Calculated properties

Ni2Ge3O8 in R-3m, temperature: 600 | r²SCAN+U | 4-phonon to total scattering rate ratio τ_4ph⁻¹/τ_tot⁻¹ for heat-carrying modes (phonon BTE, r2SCAN+U, 600 K) 5.6 % | thermal-conductivity-weighted median phonon mean free path Λ_50 at 600 K (Boltzmann transport, r2SCAN with Hubbard U) 25.2 nm
NiTeO3 in Pnma, temperature: 600 | r²SCAN+U | 4-phonon to total scattering rate ratio τ_4ph⁻¹/τ_tot⁻¹ for heat-carrying modes (phonon BTE, r2SCAN+U, 600 K) 8.9 % | thermal-conductivity-weighted median phonon mean free path Λ_50 at 600 K (Boltzmann transport, r2SCAN with Hubbard U) 11.6 nm